Calculated properties

An isolated 1.09 nm thick (110) slab of cubic Ir (Fm-3m, no. 225) (slab of 8 atomic layers, ordered Cl adlayer (9.5 atoms/nm²) on the top surface, 300 K, transport along [001]) was studied in RPBE on rescaled r2SCAN geometries (remark: not checked against measurements; functionals differ widely on its moments; the adsorbed atoms are so close that they probably repel and overlap; for the clean film: a lower magnetic state may have been missed), where its ballistic conductance normalised by that of the bare film for the same transport direction equals 0.773.